DFT results

formula & space group & system & method & calculated largest energy gap near the Fermi level [eV] & calculated energy of the lowest unoccupied state relative to the highest occupied state [eV] & expt. \\
\hline
Hg$_2$Zn$_5$Se$_2$Te$_5$ & P1, #1 & neutral antisite Te on the Se sublattice (next to 4 Zn), supercell of 28 atoms & AM05 & 0.348 & 0.348 & - \\
scheelite-type BaMoO4 & I41/a & - & HSE06 & 5.595 & 5.595 & optical gap = 4.47 eV (scheelite, powder, ball-milled 30 min at 850 rpm, crystallite size 27 nm, UV-Vis absorption) \\
monoclinic In$_2$Ge$_2$O$_7$ & - & - & r2SCAN+D3(BJ)-ATM & 2.792 & 2.792 & band gap = 4.43 eV \\
Hf$_2$SnGeO$_8$ & Pmmm, #47 & - & LDA & 1.847 & 1.847 & - \\